Calculated properties

polar orthorhombic ZrO2 (space group 29) with cation-site Gd at 12.5% and compensating O vacancies on 3.12% of the O sublattice (εxx = εyy = +2% referred to the polar phase's (001) plane, this phase's own lowest-energy orientation, one SQS realization, Zr28Gd4O62) was studied in r2SCAN+rVV10, where its mean Bader charge of Gd equals 2.22 e, its mean Bader charge of Zr equals 2.68 e and its mean Bader charge of O equals -1.35 e.